First-principles data

Calculations on La2Ag2O5 (C2/m) with r2SCAN yield a formation energy from the elements of -2.1 eV per atom. Calculations on B8 AlP with r2SCAN yield a rigidity modulus of 56.8 GPa, a tensile modulus of 146 GPa, a Poisson ratio (ν) of 0.29, a theoretical density of 3.01 g/cc, a bulk modulus of 114 GPa and an A<sub>U</sub> of 0.51. Experimentally, AlP (F-43m) has a density of 2.42 g/cm³ and a bulk modulus of 95 GPa. Calculations on BaPdSb (P6<sub>3</sub>/mmc) with r2SCAN+rVV10 yield a V/N of 30 Å³/atom. With r2SCAN, we obtain for Fe<sub>2</sub>Ni<sub>5</sub>Ir<sub>2</sub> (C2/m) a total magnetic moment per atom of 1.2 μ_B/atom.